{"formula": "intermetallic Ni2In3", "sg": "P-3m1", "case": "neutral In monovacancy (6-fold site), simulation box of 30 atoms", "xc": "DFT-r2SCAN", "N(E) within ~0.4 eV of EF [states/eV per atom]": 0.382}
{"formula": "ordered AgAsS1.5Te1.5", "sg": "Cm", "xc": "PBE+rVV10L", "N(E) within ~0.4 eV of EF [states/eV per atom]": 0.328}
{"formula": "Ge3Si5C5Sn3", "sg": "Pm", "xc": "DFT-r2SCAN", "N(E) within ~0.4 eV of EF [states/eV per atom]": 0.118}
{"formula": "Hf5Zr2N7 (hafnium zirconium nitride)", "sg": "C2/m", "xc": "DFT-r2SCAN", "N(E) within ~0.4 eV of EF [states/eV per atom]": 0.289}
{"formula": "ordered Hf0.25Zr0.75N", "sg": "C2/m", "case": "neutral Hf monovacancy, simulation box of 32 atoms", "xc": "DFT-r2SCAN", "N(E) within ~0.4 eV of EF [states/eV per atom]": 0.260}
{"formula": "Si5C4Ge", "sg": "Cm", "case": "B substituting for C (site 3 of 4), 1 in 12", "xc": "DFT-PBEsol", "N(E) within ~0.4 eV of EF [states/eV per atom]": 0.061}
{"formula": "ordered Si0.5Sn0.5", "sg": "P3m1", "xc": "DFT-PBE", "N(E) within ~0.4 eV of EF [states/eV per atom]": 0.159}
{"formula": "rock salt hafnium mononitride", "xc": "WC", "N(E) within ~0.4 eV of EF [states/eV per atom]": 0.298}
{"formula": "ordered Hf0.25Zr0.75NbN2", "sg": "P-6m2", "xc": "DFT-PBEsol", "N(E) within ~0.4 eV of EF [states/eV per atom]": 0.371, "mixing enthalpy with respect to P-6m2 HfNbN2 and P-6m2 ZrNbN2 [meV/atom]": 0.071}
{"formula": "intermetallic IrPd3", "sg": "Pm-3m", "xc": "DFT-PBE", "N(E) within ~0.4 eV of EF [states/eV per atom]": 1.520, "largest normal-mode wavenumber at the simulation cell's Brillouin-zone center [cm^-1]": 218.6, "direction-averaged ωp [eV]": 7.511, "direction-averaged resistivity scaling figure of merit (ρ0λ) [10⁻¹⁶ Ω m²]": 4.598, "enthalpy of mixing ΔH_mix with respect to pure Fm-3m palladium and Fm-3m iridium [meV/atom]": 139.8, "modulus of rigidity (Hill average) [GPa]": 82.97}
{"formula": "ordered Hf0.5Ti0.5Si0.5Ge0.5", "sg": "Pmmm", "xc": "DFT-PBE", "N(E) within ~0.4 eV of EF [states/eV per atom]": 0.570}
{"formula": "ordered W0.5Mo0.5Al5", "sg": "P312", "case": "Pb substituting for Al (site 1 of 5), x_Pb = 10%", "xc": "DFT-PBE", "N(E) within ~0.4 eV of EF [states/eV per atom]": 0.266}
{"formula": "Sc8P3I3", "sg": "P-1", "case": "Te substituting for I (site 1 of 2), 1 out of 6", "xc": "vdW-DF-C09", "N(E) within ~0.4 eV of EF [states/eV per atom]": 0.768}
{"formula": "4H-barium ruthenate", "case": "In substituting for Ru, 1 out of 8", "xc": "DFT-r2SCAN", "N(E) within ~0.4 eV of EF [states/eV per atom]": 0.560}
{"formula": "W2MoSi6 (tungsten molybdenum silicide)", "sg": "Fmmm", "case": "neutral H interstitial, simulation box of 27 atoms", "xc": "WC", "N(E) within ~0.4 eV of EF [states/eV per atom]": 0.152}
{"formula": "TaW2MoSe8 (tantalum tungsten molybdenum selenide)", "sg": "Pmm2", "case": "neutral Ta on the W site (site 1 of 2), simulation box of 24 atoms", "xc": "PBE+D3(BJ)", "N(E) within ~0.4 eV of EF [states/eV per atom]": 0.306}